Simulation summary

Task: estimate the DFT (PBE) result for TbCo4Al8 (space group I4/mmm, no. 139).
Answer: ΔH_f -0.51 eV atom⁻¹

Q: What does MACE-MPA-0+D3(BJ) (machine-learned potential) give for cubic perovskite rubidium lead iodide?
A: The ΔH_f is -1.21 eV atom⁻¹.

Task: estimate the rev-vdW-DF2 result for PbZnBiCl (space group P-6m2).
Answer: ΔH_f -0.36 eV atom⁻¹

Task: estimate the DFT (PBEsol) result for CdMnS2 (space group Cm, no. 8).
Answer: ΔH_f -0.52 eV atom⁻¹

Q: What does DFT (PBE) give for TlBiSSe (space group P4/mmm, no. 123)?
A: The ΔH_f is -0.23 eV atom⁻¹.

Q: What does DFT-LDA give for HfTaCN (space group R3m, no. 160)?
A: The ΔH_f is -1.37 eV atom⁻¹.

Task: estimate the DFT-LDA result for HgSnSeTe (space group Ima2) (remark: doubtful: it includes the strain energy of another functional's geometry).
Answer: ΔH_f -0.09 eV atom⁻¹

Q: What does PET-OMat-S (machine-learned potential) give for Au3Ag2Sn (space group C2/m, no. 12)?
A: The ΔH_f is -0.08 eV atom⁻¹.

Task: estimate the DFT (PBE) result for spinel zinc thiochromite (space group Fd-3m, no. 227).
Answer: ΔH_f -0.80 eV atom⁻¹

Task: estimate the DFT (PBE) result for Pb3SnF10 (space group Pmmm, no. 47).
Answer: ΔH_f -2.30 eV atom⁻¹

Task: estimate the MACE-MPA-0 (machine-learned potential) result for Y4BiAsO4 (space group C2/m, no. 12).
Answer: ΔH_f -2.75 eV atom⁻¹

Task: estimate the DFT (PBE) result for Nb2CoGaS2 (space group Pm, no. 6).
Answer: ΔH_f -0.63 eV atom⁻¹

Q: What does DFT (PBEsol) give for EuZrO2Cl2 (space group P4mm)?
A: The ΔH_f is -2.82 eV atom⁻¹.

Task: estimate the DFT-LDA result for Mo2RuCo (space group P3m1) (remark: doubtful: it includes the strain energy of another functional's geometry).
Answer: ΔH_f 0.22 eV atom⁻¹

Q: What does rev-vdW-DF2 give for GeVCSn (space group P3m1, no. 156)?
A: The ΔH_f is 0.37 eV atom⁻¹.

Q: What does DFT (r2SCAN) give for Pb2Sn2S3Se (space group R3m, no. 160) (remark: doubtful: it includes the strain energy of another functional's geometry)?
A: The ΔH_f is -0.55 eV atom⁻¹.

Q: What does DFT (PBE) give for AlIn3Sb2As2 (space group Pm, no. 6) (remark: doubtful: it includes the strain energy of another functional's geometry)?
A: The ΔH_f is -0.20 eV atom⁻¹.

Q: What does DFT (PBE) give for La2YScO6 (space group Amm2, no. 38) (remark: doubtful: it includes the strain energy of another functional's geometry)?
A: The ΔH_f is -3.43 eV atom⁻¹.

Q: What does DFT (PBE) give for L12 Fe3Ga?
A: The ΔH_f is -0.13 eV atom⁻¹.

Q: What does SevenNet-l3i5 (machine-learned potential) give for zinc silicate (space group I4/mmm, no. 139)?
A: The ΔH_f is -1.59 eV atom⁻¹.
In the lab, Zn2SiO4 (willemite, R-3) shows a formation enthalpy of -391.9 kcal/mol (298 K).

Q: What does SCAN give for InLi3S2 (space group Cmme, no. 67) (remark: doubtful: it includes the strain energy of another functional's geometry)?
A: The ΔH_f is -0.86 eV atom⁻¹.

Q: What does DFT (PBE) give for ScYSi2O7 (space group C2) (remark: doubtful: it includes the strain energy of another functional's geometry)?
A: The ΔH_f is -3.16 eV atom⁻¹.

Q: What does DFT (r2SCAN) give for ordered Sn0.5Si0.5O2 (space group P2, no. 3) (remark: doubtful: it includes the strain energy of another functional's geometry)?
A: The ΔH_f is -2.28 eV atom⁻¹.

Task: estimate the DFT (PBEsol) result for In4ScSbAs5N (space group P3m1, no. 156).
Answer: ΔH_f -0.04 eV atom⁻¹